First-principles data

At the r²SCAN level, the recoil ejection of SiCl from the surface of Si0.5Ge0.5(100)-(2×1), with one Cl on each dimer atom (kick along the outward normal to the group SiCl as a whole, which has 1 Si-Si and 2 Si-Ge bonds to the surface and whose Si lies 2.05 Å below the highest atom, 1.22 nm² cell at 0 K) shows a length of its Si-Si bond to the surface (before the kick) of 2.35 Å, a mean length of its Si-Ge bonds to the surface (before the kick) of 2.42 Å, a Si-Cl bond length within the group (before the kick) of 2.04 Å and a total QTAIM charge of the group prior to recoil of 0.17 e.
At the r²SCAN level, the recoil ejection of SiCl3 from the surface of Si(111) with an on-top H monolayer (one per top Si) plus an additional 2.6 HCl per nm² (center-of-mass impulse on SiCl3 along the outward normal, with its Si atom 0.82 Å below the highest atom and 1 Si-Si bond to the substrate, cell area 1.15 nm², T = 0 K) shows a length of its Si-Si bond to the surface (before the kick) of 2.34 Å, a mean Si-Cl bond length within the group (before the kick) of 2.05 Å and a total QTAIM charge of the group prior to recoil of -0.35 e.